Calculated properties

Q: What does LAK with a full core hole on r²SCAN geometries give for an O atom (neighbours Ga at 1.87 Å (which has 4 O), In at 2.14 Å (6 O), In at 2.25 Å (6 O), In at 2.33 Å (6 O)) in amorphous InGaZnO4 (cooled at 270 K/ps) (defect-free, quenched sample 3, 1 eV broadening, energy scale calibrated to ZnO's measured peak) (remark: not checked against measurements; a learned potential made the glass)?
A: The peak cross-section of the O K-edge absorption (1st of 3 peaks) is 1.19 Mb, the peak cross-section of the O K-edge absorption (2nd of 3 peaks) is 1.11 Mb and the peak cross-section of the O K-edge absorption (3rd of 3 peaks) is 0.30 Mb.